1. (0001) LiNbO3-type MgSnO3 surface: r2SCAN meta-GGA (remark: may be polar) specific surface energy 1.80 J m-2
2. cesium actinium fluoride Cs3AcF6 (P2_1/c, monoclinic), (0 0 1) facet: r2SCAN meta-GGA specific surface energy 0.23 J m-2
3. (1 0 2) B1 Cd1 Ga1 O4 surface (I-4, tetragonal): r2SCAN meta-GGA specific surface energy 1.26 J m-2
4. LiNbO3-type ZnSnO3 (R3c), (10-14) surface: r2SCAN meta-GGA (remark: may be polar) specific surface energy 1.72 J m-2
5. (1 0 0) spinel ZnCr2O4 surface: r2SCAN meta-GGA specific surface energy 1.79 J m-2
6. (1 0 4) As1 Er1 Se1 Zn1 surface (P4/nmm, tetragonal): r2SCAN meta-GGA specific surface energy 0.51 J m-2
7. LiHgAsO4 (I-4), (213) surface: r2SCAN meta-GGA specific surface energy 0.45 J m-2
8. scandium silicide ScSi3 (Cmcm, orthorhombic), (0 2 1) facet: r2SCAN meta-GGA specific surface energy 1.20 J m-2
9. magnesium iron chromium oxide MgFeCrO4 (Imma, orthorhombic), (1 1 0) facet: r2SCAN+U specific surface energy 1.48 J m-2
10. zircon-type ScPO4 (I41/amd), (310) surface: r2SCAN meta-GGA specific surface energy 0.92 J m-2
11. Mg5Ag3 (I4/mcm), (411) surface: r2SCAN meta-GGA specific surface energy 0.94 J m-2
12. mercury zinc selenide Hg2ZnSe3 (Cc, monoclinic), (2 2 -1) facet: r2SCAN+rVV10 specific surface energy 0.43 J m-2
13. Sr-Bi compound Sr5Bi3 (P6_3/mcm, hexagonal), (10-12) facet: r2SCAN meta-GGA specific surface energy 0.52 J m-2
14. (1 1 1) Cd1 Cu2 S1 Se3 Si1 surface (Cm, monoclinic): r2SCAN meta-GGA specific surface energy 0.45 J m-2
15. rubidium mercury nickel fluoride Rb16Hg7NiF32 (Pmmm, orthorhombic), (0 0 1) facet: r2SCAN meta-GGA specific surface energy 0.21 J m-2
16. lead magnesium cadmium telluride PbMg12Cd3Te16 (I-43m, cubic), (1 1 0) facet: r2SCAN meta-GGA specific surface energy 0.31 J m-2